First-principles data

glassy InGaZnO₄, O atom (bonded to 2 In and 2 Zn; to 2 In and 1 Zn without the defect; 2.93 Å from the defect) at an O vacancy (charge +2; the missing O was bonded to 2 Ga and 1 Zn; nearest metals Ga at 2.1 Å, Zn at 2.2 Å, Ga at 2.6 Å, Zn at 3.0 Å and In at 3.2 Å)
functional: LAK on r2SCAN geometries
remark: such values missed their lab check; a learned potential made the glass
¹⁷O C_Q: 2.06 MHz